Crystal; Space group; Case; Theory; Remark; Result
MnCo2Pb; Fm-3m; -; DFT-LDA; doubtful: it includes the strain energy of another functional's geometry; formation energy 0.34 eV/atom
MnPdNiGa; I-4m2; under biaxial strain of +2% in the (001) plane, other dimensions fixed; GGA-PBEsol; -; "orbital moment of the most magnetic element 0.025 μB; energy relative to the unstrained cell 11.08 meV/atom; mean in-plane stress, positive in tension 6.517 GPa"
Ti5TeS3; Cm; -; PET-MAD-S 1.6 (machine-learned potential); -; "shear modulus (Hill average) 51.63 GPa; Young's modulus (Hill average) 130.1 GPa; Poisson's ratio (Hill average) 0.260; longitudinal speed of sound in a polycrystal 5.698 km/s; transverse speed of sound in a polycrystal 3.246 km/s; elastic Debye temperature 414.2 K"
Pd5PtSn8; P2/m; -; GGA-PBEsol; -; density of states within about 0.4 eV of the Fermi level 0.354 states/eV per atom
MgLaNi2P2; P-3m1; -; PBEsol+DMFT; -; "largest lasting moment of a d shell in the paramagnet 0.056 μB; largest instantaneous moment of a d shell 0.946 μB; mass enhancement of the quasiparticles 1.200"
Li7Cu; Fmmm; -; GGA-PBEsol; -; "density of states within about 0.2 eV of the Fermi level 0.442 states/eV per atom; shear modulus (Hill average) 6.41 GPa; Young's modulus (Hill average) 17.33 GPa; Poisson's ratio (Hill average) 0.352; longitudinal speed of sound in a polycrystal 4.526 km/s; transverse speed of sound in a polycrystal 2.164 km/s"
MgScIr4; F-43m; -; MACE-MPA-0 (machine-learned potential); -; "shear modulus (Hill average) 66.81 GPa; Young's modulus (Hill average) 180.4 GPa; elastic constant C11 271.8 GPa; elastic constant C12 165.1 GPa; elastic constant C44 77.66 GPa; Poisson's ratio (Hill average) 0.350"
ordered AuAl0.5In0.5O2; R-3m; -; N12; -; theoretical smallest direct gap 1.718 eV